{"compound": "Sn₂CGe", "space_group": "R3m, no. 160", "method": "WC", "density of states within about 0.2 eV of the Fermi level [states/eV per atom]": 0.182, "mean Fermi velocity [10⁵ m/s]": 4.395}